tetragonal ZrSiO₄ (I4₁/amd), complex of a N-on-O substitution and a N-on-O substitution, charge -1, spin 1/2, about C1 symmetry, nucleus: N with 1 Si at 1.71 Å and 2 Zr at 2.16 to 2.26 Å, part of the defect and with the most spin
functional: HSE06
remark: this charge is never the stable one
¹⁴N Fermi contact hyperfine constant: 22.1 MHz
dipolar hyperfine coupling T of ¹⁴N (A∥ = A_iso + 2T): 35.4 MHz
e²Qq/h (¹⁴N): 5.46 MHz
ηQ: 0.27
site spin magnetisation (Voronoi-cell integration): 0.783 electrons
integrated s spin density inside the atomic PAW sphere: 0.017 electrons

hydroxylated wurtzite-phase ZnO(101̄0) carrying 3.0 terminal and 3.0 bridging OH with 3.0 co-adsorbed H₂O per nm², O atom (in ClMoO2; bonded to Mo; one of 2 alike) of reacted MoO2Cl2 (split into ClHMoO3 (with OH from the slab, with no bond to the surface) and Cl (on Zn)), areal coverage of 0.75 per square nanometer
functional: r²SCAN ΔSCF on r²SCAN+rVV10 geometries
remark: its lab check passed, but had no case like this; other products may be lower; less sure, as electrons probably drifted into a level that the hole pulls down
O 1s core ionization energy (relative to the vacuum level of the surface with no adsorbate, calibrated using one experimental peak): 536.11 eV
XPS chemical shift of O 1s from the substrate component: 1.16 eV
relaxation contribution to the O 1s chemical shift with respect to the substrate peak: 0.35 eV

bare GaAs(110), etch step SOCl2(g) → Cl (on 1 Ga) + SOCl (on 1 As) (SOCl2 breaking its S-Cl bond), 1.35 nm² cell
functional: transition-state theory on RPBE//r²SCAN+rVV10
remark: not checked against measurements; a lower path may exist
log10 of the elementary-step rate per free surface site in s⁻¹ from the gas at p = 1 Torr and T = 600 °C: -1.2

OH⁻-induced splitting of MoO₂(OH)-OMoO₂OH (MoO₃ model cluster) at its Mo–O bond under aqueous conditions, no added explicit waters, c(etchant) = 1 mol dm⁻³, via hydrolysis
functional: ωB97M-V/SMD//B3LYP-D4
remark: this method missed its lab check; the change with temperature is unreliable; the metal has fewer neighbors than in many solids, so may react far more easily than its film; the metal may hold too few waters; with so few waters the barrier may be far off; ωB97M-V's barriers on metals are below measured ones; forms with a further bridge, which can be much lower, were left out
Gibbs free energy of activation ΔG‡ at 80 °C for the greatest climb from the reactants or any previously reached minimum: 19.7 kJ/mol
log10 of the Eyring rate constant per bond (s⁻¹) at 80 °C and 1 M etchant: 10.0

low-density non-crystalline InGaZnO₄ (mass density 4.75 g/cm³), O atom (of those within 4 Å) whose 1s level changes most at an O vacancy (charge 0)
functional: r²SCAN with half a core hole
remark: such values missed their lab check; a learned potential made the glass; some sites aren't minima in HSE06; some sites include a lasting rearrangement of the glass
photon energy at which the O K-edge absorption cross-section rises to 0.25 Mb (mean of 32 sites, 1 eV broadening, calibrated on the experimental ZnO peak): 531.30 eV
minimum O K-edge absorption onset over 32 sites (cross-section threshold 0.25 Mb, 1 eV broadening, calibrated to the measured ZnO peak): 530.16 eV
upper end of the range of oxygen K-edge onsets across 32 sites (defined at 0.25 Mb, 1 eV spectral broadening, energy axis calibrated with the measured ZnO peak): 532.73 eV
1σ(E_onset) for O K-edge absorption over 32 sites: 0.55 eV
mean O K-edge onset energy of the 5 sites coordinated by 2 In and 1 Ga (at a cross section of 0.25 Mb, 1 eV broadening, aligned to the experimental ZnO peak): 531.50 eV
mean O K-edge onset energy of the 5 sites coordinated by 2 In and 1 Zn (at a cross section of 0.25 Mb, 1 eV broadening, aligned to the experimental ZnO peak): 530.75 eV

Ru/o-HfO₂/Ru stack in short circuit ((111)-oriented Pca2_1 film, (0001)-oriented metal), 6 cation planes thick, hcp Ru strained to fit the film, abrupt single-domain model, polarization counted from cubic fluorite, with 1/2 O removed for each outermost cation at its top interface, polarized toward the top interface
functional: r²SCAN+rVV10
remark: not checked against measurements
zero-field Pz of the mid-film structure (cubic fluorite reference): 29.8 μC cm⁻²
D at the film center: 29.3 μC cm⁻²
mid-film strain along the film normal, referenced to bulk with identical in-plane lattice constants: 0.1 %
mean out-of-plane polar cation–anion displacement δz in the bulk crystal: 0.17 angstrom

corundum (Al₂O₃), complex of a C-on-Al substitution and a Ca-on-Al substitution, charge +1, spin 1/2, about C1 symmetry, nucleus: Al with 6 O at 1.84 to 1.97 Å, 3.85 Å from the atom with the most spin
functional: HSE06
remark: a lower, rearranged state exists; the isotropic part lacks core polarization
principal ²⁷Al hyperfine coupling of smallest magnitude: 7.47 MHz
principal ²⁷Al hyperfine coupling of second-largest magnitude: 7.60 MHz
largest-magnitude principal value of the ²⁷Al hyperfine tensor: 18.4 MHz

reaction Si2Cl6* → 2 SiCl3* on Si-terminated CoSi2(111) precovered with 2.7 (EtCp) per nm², periodic surface cell of 1.49 square nanometres
functional: harmonic transition-state theory on r²SCAN+rVV10//rev-vdW-DF2
remark: the same calculation in rev-vdW-DF2 missed its lab check on clean surfaces' barriers; only an estimate, as no saddle converged; may be too fast, as any rise to the separated fragments isn't counted
log₁₀ of the forward rate constant kf (s⁻¹) at 200 °C: -19.6
log₁₀ of the forward rate constant kf (s⁻¹) at 300 °C: -13.7
log₁₀ of the forward rate constant kf (s⁻¹) at 400 °C: -9.5
log₁₀ of the reaction probability per gas-surface collision at 300 °C, without blocking by the layer: -27.1

reaction MeCpH* → (MeCp)* + H* on Al-terminated D023-ZrAl3(110), MeCpH: 1-methylcyclopentadiene
functional: optB88-vdW//rev-vdW-DF2
remark: not checked against measurements
energy of reaction with all species adsorbed separately: -0.29 eV

(100)-oriented aluminum with 6.3 × 10¹⁴ chlorine atoms/cm² added to its bare surface, recoil ejection of AlCl from the surface, kick along the outward normal to the group fragment of 1 Al and 1 Cl as a whole with ligands that it shared with its neighbours, which has 7 Al-Al and 1 Cl-Al bonds to the surface and whose Al lies 5.03 Å below the highest atom, 1.27 nm² cell at 0 K, one trajectory after a recoil of 4.885 eV
functional: r²SCAN molecular dynamics
kinetic energy of the fragment of 1 Al and 1 Cl along the normal (at 141.13 fs): 0.73 eV
kinetic energy of the fragment of 1 Al and 1 Cl along the normal (at 176.19 fs): 0.60 eV
kinetic energy of the fragment of 1 Al and 1 Cl along the normal (at 213.66 fs): 0.49 eV
kinetic energy of the fragment of 1 Al and 1 Cl along the normal (at 261.85 fs): 0.31 eV
kinetic energy of the fragment of 1 Al and 1 Cl along the normal (at 312.49 fs): 0.30 eV

one S atom on free-standing graphene with a single C vacancy whose 3 rim atoms are replaced by N
functional: rev-vdW-DF2 on r²SCAN+rVV10 geometries
remark: r2SCAN+rVV10 missed the one such barrier measured; bonds of the sheet break open; the atom probably desorbs more easily than it passes; partly strain, at r2SCAN+rVV10's lattice constant
barrier height for translocation through the sheet starting from where it lands: 2.94 eV

(Ca, Hf) co-substituted perovskite BaTiO₃ (6 Ca on Ba sites and 6 Hf on Ti sites per 8 formula units), one quasi-random supercell, relaxed to zero stress, SG Cc
functional: r²SCAN+rVV10
remark: not checked against measurements
average length of the bonds to titanium: 1.936 angstrom
shortest bond distance involving titanium: 1.815 angstrom
CN_eff(Ti): 5
maximum displacement of titanium atoms from their ideal sites: 0.23 angstrom
maximum displacement of oxygen atoms from their ideal sites: 0.64 angstrom

rutile SnO₂ (P4₂/mnm), Cr-on-Sn substitution, charge -1, spin 3/2, about D2h symmetry, nucleus: Sn with 6 O at 2.03 to 2.09 Å, 3.68 Å from the atom with the most spin, mean of 4 alike
functional: r²SCAN on HSE06 geometries
remark: the isotropic part lacks core polarization
isotropic ¹¹⁹Sn hyperfine coupling constant A_iso: -32.5 MHz
A_dip(¹¹⁹Sn) (A∥ = A_iso + 2A_dip): -0.93 MHz

Si(111), with one F on each top Si atom, etch step Cl2(g) → Cl (on a further Si) + Cl (on a further Si), with the surface's Si-Si and Si-Si parted, and Si-F formed (the first reaction of Cl2 near the Si-Si back bond of (*Si)SiF3; once the site has reacted with 2 F2), 1.15 nm² cell
functional: rev-vdW-DF2//r²SCAN+rVV10
remark: not checked against measurements; a ligand bridges two atoms, which the equation doesn't show; an adsorbed atom starts beneath the surface
reaction energy ΔEr (product relative to isolated reactants): -0.54 eV

cubic Ni₃Al (Pm3̄m), random distribution of Al on the Ni sublattice, defect concentration 4% on the Ni sublattice, 2.9 per 100 sites overall, FM starting configuration
functional: r²SCAN on PBEsol geometries
remark: any ferromagnetism of this host is weak, and may not be real; this functional tends to overestimate metals' moments
DOS at EF: 0.59 states/(eV atom)

wurtzite AlN, complex of a Ge-on-Al substitution and a Ti-on-Al substitution, charge +1, spin 1/2, about Cs symmetry, nucleus: Al with 4 N at 1.85 to 1.94 Å, 3.19 Å from the atom with the most spin, mean of 2 alike
functional: DD-PBE0 on HSE06 geometries
²⁷Al nuclear quadrupole coupling constant (NQCC): 5.80 MHz
site spin magnetisation (Voronoi-cell integration): 0.005 electrons

H_i defect in amorphous In-Sn-Zn oxide, cation ratio In:Sn:Zn = 4:1:1, averaged over 5 sites with the hydroxyl O coordinated by 2 In and 1 Zn, EF at the CBM, referenced to ½H₂
functional: HSE06
remark: a learned potential made the glass; not checked against measurements
energy required to form the defect in charge state +1: -1.17 eV

H_O-doped Zn₂SnO₄ (P₄₁₂₂) at 6.25% site fraction, 3.1×10²¹ H/cm³, periodic neutral doping, mixed 3 Zn / 1 Sn neighbour shell, cell fixed at the r2SCAN lattice of the undoped host, site symmetry 1, no SOC
functional: LAK on r²SCAN geometries
remark: not checked against measurements; its carriers are neither clearly free nor bound
doping-induced shift of the lowest sublevel of the split valence band edge: -0.122 eV
share of the valence-band-edge spectral weight in the lowest split level: 23 %
doping-induced shift of the second-lowest sublevel of the split valence band edge: 0.031 eV
spectral weight in the next-to-lowest level arising from valence band edge splitting: 50 %

the reaction Mo(CH2CHCH2)Cp(CO)2* → Mo(CH2CHCH2)Cp(CO)* + CO* on Mo(110) precovered with 9.1 CO per nm², 1.75 nm² cell
functional: rev-vdW-DF2
remark: this method missed its lab check on clean surfaces' barriers
activation energy from the adsorbed reactant: 1.53 eV
ΔETS relative to the clean surface (gas-phase reference for both): 3.34 eV

chlorine interstitial defect in a-In-Zn-O, In/Zn = 1/1, mean of the values at the individual sites
functional: DD-PBE0
remark: a learned potential made the glass; not checked against measurements; a lower hop is often missed; one hop doesn't show how mobile it is
minimum single-hop activation energy for Cl migration, q = -1: 1.45 eV

amorphous oxide of In and Ga in the atomic ratio 1:2, O atom (bonded to 1 In and 2 Ga; 3.28 Å from the defect) at an O vacancy holding two H (charge 0; as two H on metals; the missing O was bonded to 3 Ga; nearest metals Ga at 1.9 Å, Ga at 2.3 Å, Ga at 2.7 Å, Ga at 3.0 Å and Ga at 3.3 Å)
functional: HSE06 on r²SCAN geometries
remark: such values missed their lab check; a learned potential made the glass; includes a lasting rearrangement of the glass
¹⁷O QCC (C_Q): 6.44 MHz

first intermediate in the aqueous oxidation of the Si-Si bond of Si(OH)3-SiH2CH3 (a cluster model of carbon-doped silicon) by peracetic acid, 3 further explicit waters, etchant at 1 mol/L, multistep oxidation; at this point: adduct
functional: B3LYP-D4/C-PCM
silicon–silicon separation along the bond to the leaving group: 2.376 angstrom

hydroxylated monoclinic ZrO₂ (1̄11) facet with 4.5 μ-OH groups per nm², C atom (bonded to 2 H and 2 C; one of 2 alike) of intact adsorbed BuPO3H2, areal coverage of 0.75 per square nanometer
functional: r²SCAN on r²SCAN+rVV10 geometries
remark: at best metastable, as a reacted form is lower
ground-state partial charge on C from Bader analysis: 0.08 e
Q_Bader of C (final state, incl. core-hole charge): -1.06 e
screening electrons gained by the adsorbate with the core hole (Bader count, which overstates charge transfer): 0.07
initial-state C 1s CLS range over like atoms (max − min): 0.15 eV

amorphous In-Ga-Zn oxide (In:Ga:Zn = 3:1:1), O atom (bonded to 2 In and 1 Ga at 1.78 to 2.18 Å), defect-free, quenched sample 5
functional: r²SCAN with semicore states
remark: such values missed their lab check; a learned potential made the glass
¹⁷O QCC (C_Q): 4.52 MHz

the gas-phase protolysis WBr5 + (CH3)2NNH2 → W(CH3N(CH3)NH)Br4 + HBr
functional: r²SCAN-D4//ωB97X-D3(BJ)
remark: the same calculation in ωB97M-V missed its lab check on transition metals' reaction enthalpies; strong spin-orbit coupling is left out
298 K reaction enthalpy: -49.2 kJ/mol

aqueous cleavage of the Si-As bond of SiH2(OH)-AsH2 (a cluster model of arsenic-doped silicon) by water (helped by NH3), associative pathway, 3 additional explicit waters, etchant concentration 1 mol/L
functional: ωB97M-V/SMD//B3LYP-D4
remark: this method missed its lab check
relative electronic energy of the product complex (separated reactants set to zero): -101.0 kJ/mol

amorphous Ta2O5, reaction Ta-O + H2S → Ta-SH + H-O of one molecule with one Ta-O bond, at one 2.02 Å bond picked as typical, with the attacked Ta bonded to 6 O, and the leaving O to 2 Ta at an angle of 167° to the bond
functional: r²SCAN on r²SCAN+rVV10 geometries
remark: not checked against measurements; a learned potential made the glass; other bonds change too; the search is unsure in glasses with a metal
energy of the pre-reaction complex relative to the gas-phase molecule and the bare glass: 1.38 eV

dissociation of adsorbed CH₃CHOH into adsorbed CH₃CHO and H on Ni(111)
functional: optB88-vdW//rev-vdW-DF2
remark: not checked against measurements
energy of reaction with all species adsorbed separately: -0.46 eV

a-HfO₂/a-InGaZn₄O₇ stack, Zn atom (bonded to 3 O at 1.97 to 2.06 Å and 1 Zn at 2.79 Å; 1.8 Å from the defect's centre; 5.6 Å into the amorphous InGaZn4O7 from the interface) at an O vacancy (charge 0; 5.5 Å into the amorphous InGaZn4O7 from the interface) in a stack
functional: r²SCAN ΔSCF on HSE06 geometries
remark: atoms' shifts narrowly missed their lab check; one small model of the interface
ΔEB(Zn 2p) relative to the same atom in the defect-free system: 0.06 eV

gaseous In(C9H16NO2)3 (C9H16NO2 has SMILES CCOCCN=C(C)C=C(C)[O-]), from the crystal with space group P21/c, 4 formula units per primitive cell, hypothetical packing copied from the Ga analogue
functional: rev-vdW-DF2
total dipole moment: 3.16 D
In-O bond length (avg.): 2.178 angstrom
In-N bond length (avg.): 2.241 angstrom

monoclinic HfO₂, complex of a F-on-O substitution and a Sr-on-Hf substitution, charge 0, spin 1/2, on the O site with 3 Hf at a mean 2.08 Å, about C1 symmetry, nucleus: Hf with 7 O at 2.03 to 2.27 Å, 3.91 Å from the atom with the most spin
functional: r²SCAN on HSE06 geometries
remark: this charge is never the stable one; the isotropic part lacks core polarization
A_iso(¹⁷⁷Hf): 5.71 MHz
¹⁷⁷Hf anisotropic hyperfine parameter b (A∥ = a + 2b): 3.50 MHz

interstitial H near the SiO₂ interfaces with the +c and −c polar faces of 4H-SiC (interface model 3), a-SiO₂ on 4H-SiC(0001̄), C face, interface 2, 2.4 Å into the SiO₂, neighbours 1 O at q = +1, 1 O at q = -1
functional: HSE06
remark: one site in one model; includes a wider rearrangement of the stack; its rebonding leaves an atom further out short of a bond; involves a charge that breaks a bond of the interface's own; the H stays a proton, with its electrons on the stack's own atoms; this method missed its lab check
vertical 0 → -1 trap level referenced to the VBM of 4H-SiC: 2.53 eV
Franck-Condon relaxation energy in charge state -1 after the vertical transition from 0: 0.59 eV
mass-weighted structural difference between the equilibrium geometries in charge states 0 and -1: 1.5 amu^½ Å